{"compound": "amorphous mixed oxide of indium, gallium and zinc in the atomic proportions 2:2:1", "system": "O atom (bonded to 1 In and 2 Ga; 4.00 Å from the defect) at interstitial H (charge -1; as H on metal; nearest metals In at 2.0 Å, Ga at 2.1 Å, In at 2.2 Å, Ga at 2.6 Å and Ga at 3.0 Å)", "method": "r2SCAN meta-GGA", "remark": "not checked against measurements; a learned potential made the glass; usually not the lowest form at this charge; without the cell's charged background, about 0.2 eV higher per unit of positive charge; with the core hole its sign may differ", "O 1s XPS binding energy shift (initial-state approximation) referenced to the mean of all O sites in the defect-free film [eV]": -0.49, "O 1s binding energy shift in the initial-state approximation, relative to the same atom without the defect [eV]": -0.14}
{"compound": "amorphous mixed oxide of indium, gallium and zinc in the atomic proportions 2:1:1", "system": "O atom (bonded to 1 In, 1 Ga and 1 Zn; to 2 In, 1 Ga and 1 Zn without the defect; 2.66 Å from the defect) at an O vacancy (charge 0; the missing O was bonded to 1 In, 1 Ga and 1 Zn; nearest metals Ga at 1.4 Å, In at 1.8 Å, Zn at 2.0 Å, In at 3.6 Å and In at 3.8 Å)", "method": "r2SCAN meta-GGA", "remark": "not checked against measurements; a learned potential made the glass; with the core hole its sign may differ", "O 1s XPS binding energy shift (initial-state approximation) referenced to the mean of all O sites in the defect-free film [eV]": 0.03, "O 1s binding energy shift in the initial-state approximation, relative to the same atom without the defect [eV]": 0.31}
{"compound": "gallium zinc oxide (amorphous, 2 Ga per 1 Zn)", "system": "O atom (bonded to 2 Ga and 1 Zn; 2.96 Å from the defect) at an O vacancy (charge +2; the missing O was bonded to 3 Ga; nearest metals Ga at 2.2 Å, Ga at 2.2 Å, Ga at 2.8 Å, Ga at 3.3 Å and Zn at 3.4 Å)", "method": "r2SCAN meta-GGA", "remark": "not checked against measurements; a learned potential made the glass; includes a lasting rearrangement of the glass; without the cell's charged background, about 0.2 eV higher per unit of positive charge; with the core hole its sign may differ", "O 1s XPS binding energy shift (initial-state approximation) referenced to the mean of all O sites in the defect-free film [eV]": -0.14, "O 1s binding energy shift in the initial-state approximation, relative to the same atom without the defect [eV]": 0.38}
{"compound": "a-InGaZnO₄ (low density, 4.75 g/cc)", "system": "O atom (bonded to 2 In and 1 Zn; 3.50 Å from the defect) at interstitial H (charge -1; as a hydroxyl; nearest metals In at 2.6 Å, Zn at 2.7 Å, In at 2.7 Å, Ga at 3.0 Å and Ga at 3.1 Å)", "method": "r2SCAN meta-GGA", "remark": "not checked against measurements; a learned potential made the glass; metals trap two of the electrons, and in HSE06 such forms are almost never as stable as charge +1; without the cell's charged background, about 0.2 eV higher per unit of positive charge; with the core hole its sign may differ", "O 1s XPS binding energy shift (initial-state approximation) referenced to the mean of all O sites in the defect-free film [eV]": -0.16, "O 1s binding energy shift in the initial-state approximation, relative to the same atom without the defect [eV]": 0.02}
{"compound": "In₂O₃ (amorphous)", "system": "O atom (bonded to 4 In; 3.92 Å from the defect) at interstitial H (charge -1; as a hydroxyl; nearest metals In at 2.7 Å, In at 2.7 Å, In at 2.8 Å, In at 3.0 Å and In at 3.1 Å)", "method": "r2SCAN meta-GGA", "remark": "not checked against measurements; a learned potential made the glass; it may ionize in a larger cell; metals trap two of the electrons, and in HSE06 such forms are almost never as stable as charge +1; without the cell's charged background, about 0.2 eV higher per unit of positive charge; with the core hole its sign may differ", "O 1s XPS binding energy shift (initial-state approximation) referenced to the mean of all O sites in the defect-free film [eV]": 0.25, "O 1s binding energy shift in the initial-state approximation, relative to the same atom without the defect [eV]": 0.18}
{"compound": "amorphous mixed oxide of indium, gallium and zinc in the atomic proportions 5:1:6", "system": "O atom (bonded to 2 In and 1 Zn; to 3 In and 1 Zn without the defect; 2.84 Å from the defect) at an O vacancy holding one H (charge +1; as H on metal; the missing O was bonded to 1 In, 1 Ga and 1 Zn; nearest metals Zn at 1.8 Å, Ga at 2.0 Å, In at 2.7 Å, Zn at 3.3 Å and Zn at 3.4 Å)", "method": "r2SCAN meta-GGA", "remark": "not checked against measurements; a learned potential made the glass; without the cell's charged background, about 0.2 eV higher per unit of positive charge; with the core hole its sign may differ", "O 1s XPS binding energy shift (initial-state approximation) referenced to the mean of all O sites in the defect-free film [eV]": -0.62, "O 1s binding energy shift in the initial-state approximation, relative to the same atom without the defect [eV]": -0.15}
{"compound": "amorphous In-Zn oxide (In:Zn = 1:1)", "system": "O atom (bonded to 1 In and 2 Zn; to 1 In and 3 Zn without the defect; 2.75 Å from the defect) at interstitial H (charge -1; as H on metal; nearest metals Zn at 1.6 Å, In at 1.9 Å, Zn at 2.4 Å, Zn at 2.7 Å and In at 2.8 Å)", "method": "r2SCAN meta-GGA", "remark": "not checked against measurements; a learned potential made the glass; usually not the lowest form at this charge; without the cell's charged background, about 0.2 eV higher per unit of positive charge; with the core hole its sign may differ", "O 1s XPS binding energy shift (initial-state approximation) referenced to the mean of all O sites in the defect-free film [eV]": -0.54, "O 1s binding energy shift in the initial-state approximation, relative to the same atom without the defect [eV]": 0.07}
{"compound": "amorphous In-Ga-Zn oxide (In:Ga:Zn = 1:1:2)", "system": "O atom (bonded to 1 In and 3 Zn; 3.29 Å from the defect) at an O vacancy holding one H (charge -1; as H on metal; the missing O was bonded to 1 In, 1 Ga and 2 Zn; nearest metals Zn at 2.1 Å, In at 2.3 Å, Zn at 2.3 Å, Ga at 2.5 Å and Ga at 3.4 Å)", "method": "r2SCAN meta-GGA", "remark": "not checked against measurements; a learned potential made the glass; metals trap two of the electrons, and in HSE06 such forms are almost never as stable as charge +1; includes a lasting rearrangement of the glass; without the cell's charged background, about 0.2 eV higher per unit of positive charge; with the core hole its sign may differ", "O 1s XPS binding energy shift (initial-state approximation) referenced to the mean of all O sites in the defect-free film [eV]": 0.28, "O 1s binding energy shift in the initial-state approximation, relative to the same atom without the defect [eV]": 0.13}
{"compound": "amorphous In-Ga-Zn oxide (In:Ga:Zn = 3:2:1)", "system": "O atom (bonded to 3 In and 1 Ga; 3.29 Å from the defect) at interstitial H (charge -1; as H on metal; nearest metals In at 1.9 Å, In at 1.9 Å, Zn at 2.7 Å, In at 3.2 Å and In at 3.3 Å)", "method": "r2SCAN meta-GGA", "remark": "not checked against measurements; a learned potential made the glass; usually not the lowest form at this charge; without the cell's charged background, about 0.2 eV higher per unit of positive charge; with the core hole its sign may differ", "O 1s XPS binding energy shift (initial-state approximation) referenced to the mean of all O sites in the defect-free film [eV]": 0.09, "O 1s binding energy shift in the initial-state approximation, relative to the same atom without the defect [eV]": 0.01}
{"compound": "amorphous mixed oxide of indium, gallium and zinc in the atomic proportions 1:3:2", "system": "O atom (bonded to 1 In and 2 Ga; 3.11 Å from the defect) at an O vacancy (charge 0; the missing O was bonded to 2 Ga and 1 Zn; nearest metals Ga at 1.6 Å, Ga at 1.7 Å, Zn at 1.8 Å, Ga at 3.7 Å and Zn at 3.9 Å)", "method": "r2SCAN meta-GGA", "remark": "not checked against measurements; a learned potential made the glass; with the core hole its sign may differ", "O 1s XPS binding energy shift (initial-state approximation) referenced to the mean of all O sites in the defect-free film [eV]": -0.10, "O 1s binding energy shift in the initial-state approximation, relative to the same atom without the defect [eV]": -0.06}
{"compound": "amorphous mixed oxide of indium, gallium and zinc in the atomic proportions 10:1:1", "system": "O atom (neighbours In at 2.03 Å (which has 4 O), In at 2.15 Å (5 O), In at 2.36 Å (6 O); 1.37 Å from the defect) at an O vacancy (charge +2; the missing O was bonded to 3 In; nearest metals In at 2.1 Å, In at 2.3 Å, In at 2.5 Å, In at 2.9 Å and In at 3.4 Å)", "method": "r2SCAN meta-GGA", "remark": "not checked against measurements; a learned potential made the glass; without the cell's charged background, about 0.2 eV higher per unit of positive charge; with the core hole its sign may differ", "O 1s XPS binding energy shift (initial-state approximation) referenced to the mean of all O sites in the defect-free film [eV]": 0.60, "O 1s binding energy shift in the initial-state approximation, relative to the same atom without the defect [eV]": 0.62}
{"compound": "indium gallium oxide (amorphous, 2 In per 1 Ga)", "system": "O atom (bonded to 1 In and 2 Ga; 3.72 Å from the defect) at interstitial H (charge +1; as a hydroxyl; nearest metals Ga at 2.3 Å, Ga at 2.5 Å, In at 2.7 Å, In at 3.1 Å and In at 3.3 Å)", "method": "r2SCAN meta-GGA", "remark": "not checked against measurements; a learned potential made the glass; includes a lasting rearrangement of the glass; without the cell's charged background, about 0.2 eV higher per unit of positive charge; with the core hole its sign may differ", "O 1s XPS binding energy shift (initial-state approximation) referenced to the mean of all O sites in the defect-free film [eV]": -0.29, "O 1s binding energy shift in the initial-state approximation, relative to the same atom without the defect [eV]": -0.45}